Calculated properties

PBE+D3(BJ) gives a neutral Te self-interstitial in ordered CdSe0.5Te0.5 (No. 115) (supercell size: 32 atoms, reference: pure elements) (remark: doubtful: it includes the strain energy of another functional's geometry) an E_form of 1.7 eV.